DFT results

formula  symmetry  case  method  remark  result
Fe  Im-3m, no. 229  (110) cleavage through a layer of interstitial H, Γ_H = 4.55 nm⁻² (1 per 4 primitive 2D cells), cell charge q = 0, cleaved between atomic planes spaced by 1.97 Å  PBEsol  not checked against measurements  change in work of separation per H solute atom vs. the undoped crystal, without surface relaxation -0.81 eV; theoretical cohesive strength for rigid-block separation 38.7 GPa; change in peak cohesive stress (σ_max − σ_max,pure)/σ_max,pure -4.1 %
HfO2  P21/c  cleavage through a sheet of interstitial H in the (-111) plane, baddeleyite structure, axes a < b < c, β = 100°, 4.57 H per nm² or 2 per primitive cell of the plane, neutral cell, cut between atomic planes 0.67 Å apart, with O outermost on both sides  r2SCAN  not checked against measurements  change in work of separation per H solute atom vs. the undoped crystal, without surface relaxation -0.45 eV; theoretical cohesive strength for rigid-block separation 25.5 GPa; change in peak cohesive stress (σ_max − σ_max,pure)/σ_max,pure -10.7 %
Mo  Im-3m, no. 229  (100) cleavage through a layer of interstitial H, Γ_H = 5.03 nm⁻² (1 per 2 primitive 2D cells), cell charge q = 0, cleaved between atomic planes spaced by 1.58 Å  r2SCAN+rVV10 on r2SCAN geometries  not checked against measurements; r2SCAN probably overstates the clean faces' magnetism  change in work of separation per H solute atom vs. the undoped crystal, without surface relaxation -1.54 eV; ideal cleavage strength (rigid separation, estimated at the opening where the r2SCAN stress peaks) 38.5 GPa; relative change in peak traction compared with the pure crystal, estimated at the r2SCAN peak opening -13.7 %